r²SCAN-D4/SMD//B3LYP-D4 with 12 explicit outer waters run on reaction of [Co(H2O)6]²⁺ with C4H5NO4²⁻ in water to give [Co(C4H5NO4)(H2O)3] and 3 H2O, ligand, in any protonation state: iminodiacetate (remark: the same calculation in ωB97M-V/SMD missed its lab check; the method's mean absolute error on like measurements is 1.9 log units; a structure keeps a stray imaginary mode) finished: log stability constant (log₁₀ K) at 25 °C = 14.7
rev-vdW-DF2 run on Si-terminated PtSi(011) slab (axes b < a < c) carrying adsorbed SiH2CH2CHCH2 finished: q_ads (Bader) = -0.82 e, change in work function due to adsorption of one adsorbate per 1.58 nm² = -0.38 eV, highest unscaled harmonic adsorbate frequency ω_max = 2979 cm^-1
DFT (r2SCAN) run on amorphous InGaZnO4, O atom (bonded to 2 Ga and 1 Zn; 2.65 Å from the defect) at interstitial H (charge -1; as H on metal; nearest metals Zn at 1.7 Å, Zn at 1.8 Å, Ga at 3.0 Å, Ga at 3.0 Å and Zn at 3.2 Å) (remark: such values missed their lab check; a learned potential made the glass; usually not the lowest form at this charge) finished: C_Q(¹⁷O) = 4.85 MHz, quadrupole asymmetry parameter η = 0.72
CCSD(T)//ωB97X-D3(BJ) run on Cl-atom loss on electron ionization of gaseous SnCl3 (products: SnCl2⁺ + Cl + 2 e⁻) (remark: not checked against measurements) finished: thermodynamic threshold energy at 0 K = 11.77 eV
DFT (r2SCAN) run on W (Im-3m), midpoint of the γ-line for 1/2[1-11] displacement on (110), in a short supercell (remark: not checked against measurements) finished: γ_GSF = 1951 mJ/m²
harmonic transition-state theory on RPBE//rev-vdW-DF2 run on CHNH(ads) → CH(ads) + NH(ads) on Ru(10-11) finished: log10(kf/s⁻¹) at 200 °C = 2.4, log10(kf/s⁻¹) at 300 °C = 4.3, log10(kf/s⁻¹) at 400 °C = 5.6, log10 of the reverse rate coefficient in s⁻¹ per surface site at 300 °C, for unit coverages of the reacting species = -5.7
RPBE ΔSCF on r²SCAN+rVV10 geometries run on Mo(110)-(2×1) with 0.5 ML of O in threefold hollow sites, O atom (bonded to C, and to 2 Mo of the surface) of intact adsorbed CF3COOH, coverage 0.89 per nm² (remark: not checked against measurements; at best metastable, as a reacted form is lower) finished: O 1s binding energy shift relative to O bonded to C in gas-phase CF3COOH (work function of the adsorbate-free surface added) = -1.60 eV
DFT (r2SCAN) run on ZnO (P6_3mc), Sb_O at the (0001) I2 stacking fault, charge -1 (remark: not checked against measurements) finished: dopant segregation energy at the site closest to the fault plane, taken from the side of the polar fault with the lower dopant energy, negative values meaning segregation is favored = -0.124 eV
DFT (r2SCAN) run on C (Fd-3m), C recoil, bonded to 4 C, 184-atom cell at 0 K, kicked about 3° off [111], 3° from pointing at a bonded neighbour, on a line that passes 0.1 Å from the C atom 1.5 Å ahead, one trajectory after a recoil of 35.7 eV (remark: not checked against measurements; run without spin, though a magnetic state lies lower) finished: E_stored (relaxed defect configuration) = 16.64 eV
RPBE on rescaled r²SCAN geometries run on one additional H atom incorporated in an amorphous Pd80Si20 matrix, in one cell, at the highest saddle of the easiest endless path, with nearby atoms Pd 1.70, Pd 1.70, Pd 1.70 Å away, without zero-point energy (remark: the same calculation in r2SCAN missed its lab check on diffusion barriers; for H in metallic glasses such barriers are mostly above the measured ones; a learned potential made the glass) finished: permeability activation energy EΦ per atom referenced to H2(g) = 0.31 eV, diffusion activation energy = 0.26 eV
ωB97X-D3(BJ) run on gaseous AlFBr2⁺, doublet, cation of: dibromofluoroaluminium finished: zero-point energy EZP = 0.131 eV
DFT (r2SCAN) run on B at the Ir(111)‖3C-SiC(111) coincidence interface, SiC being Si-terminated, one solute atom per 0.77 nm², matched at 4:3 surface cells, rotated by 30°, SiC strained by 1.9% and 1.9% (remark: this method missed its lab check; an idealized interface, with no sites tried inside the SiC; the conductor would break within itself first) finished: Rice-Wang embrittlement energy per solute atom, signed negative for embrittlers and positive for cohesion enhancers, solute ending up on the Ir fracture surface = -0.19 eV, areal change in interface separation energy caused by the solute, solute left on the Ir surface = -0.04 J m-2